Relaxed structures from a DFT study of a vacancy of Si next to interstitial F in SiC (P63mc)

They can include metastable forms and reference structures, such as a clean host or a free molecule. Learned potentials proposed many of the starting structures, and made any amorphous part.

A periodic cell (C200FSi199, charge -2, net moment 1 μB), relaxed in r2SCAN:
400
Lattice="15.3894 0 0 -7.6947 13.3276 0 0 0 20.1543" pbc="T T T"
Si -0.001 -0.001 0.002
Si 3.078 -0.001 0.002
Si 6.156 0 0
Si 9.233 0.001 0
Si 12.311 0 0
Si -1.54 2.666 0.002
Si 1.539 2.666 0.002
Si 4.618 2.666 0.002
Si 7.696 2.667 0.001
Si 10.771 2.667 0.001
Si -3.079 5.332 0.003
Si -0.001 5.332 0.002
Si 3.078 5.332 0.002
Si 6.156 5.332 0.003
Si 9.233 5.332 0.002
Si -4.617 7.996 0.001
Si -1.54 7.997 0
Si 1.539 7.997 -0.001
Si 4.617 7.997 0
Si 7.695 7.996 0.001
Si -6.156 10.66 0.003
Si -3.078 10.661 0.001
Si 0 10.662 -0.001
Si 3.078 10.662 -0.001
Si 6.155 10.661 0.001
C 3.078 -0.001 1.886
C 6.157 -0.001 1.884
C 9.233 0 1.886
C 12.31 -0.001 1.884
C 15.388 -0.001 1.886
C -1.54 2.666 1.886
C 1.539 2.666 1.883
C 4.618 2.666 1.886
C 7.696 2.666 1.887
C 10.771 2.666 1.887
C -3.079 5.332 1.888
C -0.001 5.332 1.886
C 3.078 5.332 1.886
C 6.156 5.332 1.888
C 9.233 5.331 1.89
C -4.617 7.996 1.889
C -1.54 7.997 1.886
C 1.539 7.998 1.883
C 4.618 7.997 1.886
C 7.694 7.996 1.889
C -6.156 10.661 1.888
C -3.078 10.661 1.887
C 0 10.662 1.886
C 3.078 10.662 1.886
C 6.155 10.661 1.887
Si 0.001 1.778 2.521
Si 3.077 1.778 2.521
Si 6.157 1.777 2.519
Si 9.233 1.778 2.522
Si 12.31 1.777 2.519
Si -1.539 4.443 2.523
Si 1.539 4.442 2.522
Si 4.616 4.443 2.523
Si 7.694 4.443 2.524
Si 10.773 4.443 2.524
Si -3.078 7.108 2.524
Si 0 7.11 2.519
Si 3.077 7.11 2.519
Si 6.155 7.108 2.524
Si 9.233 7.108 2.524
Si -4.617 9.774 2.523
Si -1.539 9.773 2.521
Si 1.539 9.773 2.52
Si 4.616 9.773 2.521
Si 7.694 9.774 2.523
Si -6.156 12.439 2.52
Si -3.076 12.439 2.518
Si 0 12.439 2.52
Si 3.077 12.439 2.52
Si 6.154 12.439 2.518
C 0 1.778 4.405
C 3.077 1.778 4.405
C 6.16 1.775 4.405
C 9.233 1.777 4.413
C 12.307 1.775 4.405
C -1.539 4.442 4.41
C 1.539 4.443 4.406
C 4.616 4.442 4.41
C 7.694 4.443 4.416
C 10.773 4.443 4.416
C -3.078 7.107 4.416
C 0 7.113 4.405
C 3.078 7.113 4.405
C 6.155 7.107 4.416
C 9.233 7.108 4.417
C -4.617 9.774 4.416
C -1.539 9.774 4.413
C 1.539 9.775 4.411
C 4.616 9.774 4.413
C 7.694 9.774 4.416
C -6.156 12.439 4.408
C -3.073 12.437 4.405
C 0.001 12.438 4.412
C 3.076 12.438 4.412
C 6.151 12.437 4.405
Si 3.083 0.002 5.032
Si 6.157 0.001 5.039
Si 9.233 0 5.04
Si 12.31 0.001 5.039
Si 15.384 0.002 5.032
Si 4.617 2.661 5.039
Si 7.693 2.664 5.043
Si 10.774 2.664 5.043
Si 13.85 2.661 5.039
Si -3.073 5.328 5.048
Si 0.004 5.334 5.04
Si 3.074 5.334 5.04
Si 6.15 5.328 5.048
Si 9.233 5.33 5.044
Si -4.616 7.996 5.043
Si -1.536 7.996 5.043
Si 1.539 7.996 5.04
Si 4.614 7.996 5.043
Si 7.693 7.996 5.043
Si -6.156 10.666 5.043
Si -3.076 10.664 5.04
Si 0 10.662 5.039
Si 3.077 10.662 5.039
Si 6.154 10.664 5.04
Si 1.539 2.669 5.055
C 9.233 0 6.925
C 1.539 2.673 6.927
C 4.624 2.654 6.903
C 7.694 2.666 6.927
C 10.772 2.666 6.927
C 13.843 2.654 6.903
C -3.074 5.328 6.933
C 0.005 5.342 6.902
C 3.072 5.342 6.902
C 6.151 5.328 6.933
C 9.233 5.331 6.93
C -4.617 7.997 6.929
C -1.539 7.997 6.926
C 1.539 8.001 6.924
C 4.616 7.997 6.926
C 7.694 7.997 6.929
C -6.156 10.666 6.93
C -3.077 10.663 6.925
C 0 10.663 6.925
C 3.077 10.663 6.925
C 6.154 10.663 6.925
C -4.607 13.326 6.901
C -1.536 13.326 6.924
C 4.613 13.326 6.924
C 7.684 13.326 6.901
Si 1.539 0.895 7.534
Si 4.612 0.896 7.55
Si 13.855 0.896 7.55
Si 7.694 0.89 7.557
Si 10.773 0.89 7.557
Si 6.142 3.546 7.572
Si 12.325 3.546 7.572
Si -0.015 3.561 7.592
Si 3.092 3.561 7.593
Si 9.233 3.551 7.561
Si -1.525 6.211 7.571
Si 1.539 6.21 7.552
Si 4.602 6.211 7.571
Si 7.689 6.217 7.562
Si 10.777 6.217 7.562
Si -3.074 8.887 7.559
Si 0.001 8.883 7.558
Si 3.077 8.883 7.558
Si 6.152 8.887 7.559
Si 9.233 8.888 7.56
Si -4.615 11.562 7.56
Si -1.538 11.553 7.557
Si 1.539 11.551 7.557
Si 4.616 11.553 7.557
Si 7.693 11.562 7.56
C 1.539 0.603 9.33
C -0.221 3.677 9.349
C 3.298 3.677 9.349
C 4.626 0.891 9.445
C 13.841 0.891 9.445
C 1.539 6.224 9.444
C 7.7 0.887 9.454
C 10.767 0.887 9.454
C 6.198 3.543 9.465
C 12.268 3.543 9.465
C 9.233 3.555 9.455
C 7.695 6.223 9.456
C 10.771 6.223 9.456
C -1.55 6.26 9.462
C 4.627 6.26 9.462
C -3.081 8.893 9.453
C 0.001 8.891 9.453
C 3.077 8.891 9.453
C 6.158 8.894 9.453
C 9.233 8.888 9.455
C -4.599 11.536 9.457
C 7.676 11.536 9.457
C -1.535 11.552 9.453
C 1.539 11.552 9.453
C 4.612 11.552 9.453
Si -1.52 2.695 10.046
Si 4.598 2.695 10.046
Si -0.005 5.298 10.041
Si 3.082 5.298 10.041
Si 3.09 0.007 10.066
Si 6.153 0.007 10.069
Si 9.233 0 10.073
Si 12.314 0.007 10.069
Si 15.377 0.007 10.066
Si 7.706 2.668 10.075
Si 10.761 2.668 10.075
Si -3.068 5.327 10.066
Si 6.146 5.327 10.066
Si 9.233 5.331 10.071
Si -4.616 7.999 10.072
Si -1.544 8.007 10.073
Si 1.539 7.984 10.066
Si 4.621 8.007 10.073
Si 7.693 7.999 10.072
Si -6.156 10.672 10.069
Si -3.073 10.66 10.073
Si 0.001 10.662 10.072
Si 3.076 10.662 10.072
Si 6.15 10.66 10.073
F 1.539 2.493 10.759
C -0.002 0.009 11.969
C 3.08 0.009 11.97
C 6.157 0.002 11.966
C 9.233 0 11.967
C 12.31 0.002 11.966
C -1.539 2.664 11.968
C 4.617 2.664 11.968
C 7.7 2.664 11.971
C 10.767 2.664 11.971
C -3.076 5.331 11.966
C 0 5.333 11.962
C 3.077 5.333 11.962
C 6.153 5.331 11.966
C 9.233 5.332 11.966
C -4.617 7.999 11.966
C -1.54 8.004 11.969
C 1.539 7.998 11.963
C 4.617 8.004 11.969
C 7.694 7.999 11.966
C -6.156 10.669 11.966
C -3.076 10.664 11.968
C 0 10.664 11.966
C 3.077 10.664 11.966
C 6.153 10.664 11.968
C 1.539 2.647 12.178
Si 6.154 1.783 12.588
Si 9.233 1.778 12.597
Si 12.313 1.783 12.588
Si -1.531 4.44 12.587
Si 4.609 4.44 12.587
Si 7.692 4.443 12.59
Si 10.775 4.443 12.59
Si 1.539 4.476 12.611
Si -3.075 7.107 12.589
Si -0.001 7.103 12.584
Si 3.078 7.103 12.584
Si 6.153 7.107 12.589
Si 9.233 7.109 12.59
Si -4.617 9.778 12.591
Si -1.538 9.775 12.595
Si 1.539 9.771 12.59
Si 4.616 9.775 12.595
Si 7.694 9.778 12.591
Si -3.078 12.442 12.591
Si -0.001 12.441 12.592
Si 3.078 12.441 12.592
Si 6.156 12.442 12.591
Si -6.156 12.45 12.592
Si -0.04 1.764 12.652
Si 3.118 1.764 12.652
C -0.015 1.77 14.536
C 3.092 1.77 14.536
C 6.158 1.777 14.494
C 9.233 1.776 14.496
C 12.309 1.777 14.494
C -1.539 4.441 14.496
C 1.539 4.446 14.512
C 4.616 4.441 14.496
C 7.695 4.443 14.492
C 10.772 4.443 14.492
C -3.078 7.109 14.491
C 0 7.108 14.49
C 3.078 7.108 14.49
C 6.156 7.109 14.491
C 9.233 7.109 14.491
C -4.617 9.775 14.492
C -1.538 9.774 14.494
C 1.539 9.774 14.491
C 4.616 9.775 14.494
C 7.694 9.775 14.492
C -6.156 12.443 14.498
C -3.077 12.438 14.494
C 0 12.439 14.492
C 3.077 12.439 14.492
C 6.154 12.438 14.494
Si 6.156 0.001 15.113
Si 9.233 0 15.113
Si 12.31 0.001 15.113
Si 1.539 2.664 15.129
Si 4.625 2.668 15.128
Si 7.695 2.666 15.113
Si 10.772 2.666 15.113
Si 13.841 2.668 15.128
Si -3.077 5.331 15.111
Si -0.002 5.332 15.118
Si 3.08 5.332 15.118
Si 6.154 5.331 15.111
Si 9.233 5.331 15.111
Si -4.617 7.997 15.111
Si -1.538 7.996 15.11
Si 1.539 7.995 15.11
Si 4.615 7.996 15.11
Si 7.694 7.997 15.111
Si -6.156 10.664 15.113
Si -3.077 10.662 15.113
Si 0.001 10.662 15.112
Si 3.077 10.662 15.112
Si 6.154 10.662 15.113
Si -4.613 13.322 15.129
Si 7.691 13.322 15.129
C 6.156 0 17.005
C 9.233 0 17.005
C 12.311 0 17.005
C 1.539 2.665 17.017
C 4.621 2.668 17.016
C 7.695 2.667 17.006
C 10.772 2.667 17.006
C 13.845 2.668 17.016
C -3.079 5.332 17.005
C -0.002 5.332 17.009
C 3.079 5.332 17.009
C 6.157 5.332 17.005
C 9.233 5.332 17.004
C -4.617 7.997 17.003
C -1.539 7.996 17.004
C 1.539 7.996 17.003
C 4.617 7.996 17.004
C 7.695 7.997 17.003
C -6.156 10.661 17.006
C -3.078 10.661 17.005
C 0 10.662 17.004
C 3.077 10.662 17.004
C 6.156 10.661 17.005
C -4.616 13.323 17.016
C 7.694 13.323 17.016
Si 1.539 0.887 17.641
Si 4.618 0.889 17.639
Si 7.695 0.889 17.634
Si 10.772 0.889 17.634
Si 13.849 0.889 17.639
Si -0.002 3.555 17.64
Si 3.079 3.555 17.64
Si 6.158 3.556 17.639
Si 9.233 3.555 17.634
Si 12.309 3.556 17.639
Si -1.54 6.22 17.636
Si 1.539 6.22 17.636
Si 4.618 6.22 17.636
Si 7.695 6.22 17.634
Si 10.772 6.22 17.634
Si -3.078 8.884 17.633
Si 0 8.884 17.633
Si 3.078 8.884 17.633
Si 6.155 8.884 17.633
Si 9.233 8.884 17.634
Si -4.617 11.547 17.639
Si 7.694 11.547 17.639
Si -1.539 11.55 17.634
Si 1.539 11.551 17.634
Si 4.616 11.55 17.634
C 1.539 0.888 19.534
C 4.617 0.888 19.532
C 7.695 0.889 19.53
C 10.772 0.889 19.53
C 13.849 0.888 19.532
C -0.001 3.555 19.533
C 3.079 3.555 19.533
C 6.158 3.556 19.533
C 9.233 3.555 19.53
C 12.309 3.556 19.533
C -1.541 6.22 19.531
C 1.539 6.22 19.53
C 4.618 6.22 19.531
C 7.695 6.22 19.531
C 10.772 6.22 19.531
C -3.079 8.884 19.529
C -0.001 8.885 19.529
C 3.078 8.885 19.529
C 6.156 8.884 19.529
C 9.233 8.884 19.53
C -4.617 11.548 19.533
C 7.695 11.548 19.533
C -1.539 11.55 19.529
C 1.539 11.551 19.53
C 4.617 11.55 19.529
